DFT results

Q: What does r2SCAN give for SrRh5P3 (Cmcm, No. 63)?
A: The ΔHf is -0.87 eV per atom.

Task: estimate the r2SCAN+rVV10 result for Rb2PuSe3 (C2/m, No. 12).
Answer: ΔHf -1.58 eV per atom

Task: estimate the r2SCAN result for scandium orthotantalate (C2/c, No. 15).
Answer: ΔHf -3.43 eV per atom

Q: What does r2SCAN give for Ag9Ga2Sn (P4/mmm, No. 123)?
A: The ΔHf is 0.03 eV per atom.

Task: estimate the r2SCAN result for NiPdPtCu (P4mm, No. 99).
Answer: ΔHf -0.10 eV per atom

Task: estimate the r2SCAN result for CsRb(BF4)2 (R-3m, No. 166).
Answer: ΔHf -3.25 eV per atom

Task: estimate the r2SCAN result for VFe4 (P4_2/m, No. 84).
Answer: ΔHf -0.09 eV per atom

Task: estimate the r2SCAN+rVV10 result for C16H13N3S (P-1).
Answer: ΔHf 0.03 eV per atom